DFT results

formula; symmetry; system; functional; remark; result
GaAl3N2As2; R3m; Si replacing N (next to 3 Al and 1 Ga), 1 of 8 replaced; DFT (PBE); -; DOS within ~0.4 eV of E_F 0.136 states/eV per atom
nickel monoselenide; P4/nmm; free-standing 2D crystal, layer number N = 1; optB86b-vdW; doubtful; DOS within ~0.2 eV of E_F 1.910 states/eV per atom
Zn3SeS2; Imm2; -; DFT (PBE); -; formation enthalpy -0.77 eV/atom
Pt6GeGa2; P-6; -; DFT (PBEsol); -; formation enthalpy -0.42 eV/atom
TaMo2Cu2Al6; Cm; neutral Ta antisite on the Mo site (next to 8 Al, 3 Cu and 1 Mo), 33 atoms/cell; DFT (PBE); -; DOS within ~0.4 eV of E_F 0.461 states/eV per atom
WMoGeSi3; P4mm; (110) face, t_film = 9.1 Å; DFT (PBEsol); -; electron work function 4.38 eV
Ge2SSe; -; sheet; DFT (PBEsol); -; conduction band minimum below the vacuum level 3.41 eV
ordered SnS1.5Te0.5; P3m1; Sb replacing Te, 1 of 4 replaced; vdW-DF; doubtful: it includes the strain energy of another functional's geometry; ΔE_sub -0.32 eV
WRe2; P-3m1; neutral vacancy on the W sublattice, in the tungsten-rich limit, using a cell of 24 atoms; SevenNet-l3i5 (machine-learned potential); -; E_f 2.51 eV
zinc silicon diphosphide; R3m; -; DFT (PBEsol); -; DOS within ~0.2 eV of E_F 0.146 states/eV per atom
zirconium orthogermanate; -; (001)-oriented film, ≈10-Å-thick layer; AM05; -; E_vac − E_VBM 7.26 eV
LiTiO2; P4/mmm; (110) face, t_film = 6.3 Å; DFT (PBEsol); -; electron work function 2.30 eV